Computed values

gaseous WOF, name: fluorooxotungsten by ωB97M-V//ωB97X-D3(BJ) => ground-state spin multiplicity (2S + 1) 4